r²SCAN gives ordered CdBeS$_{1.5}$Se$_{0.5}$ (No. 160) (-1% axial strain in the [1$\bar{1}$00] direction) a calculated band gap of 2.05 eV.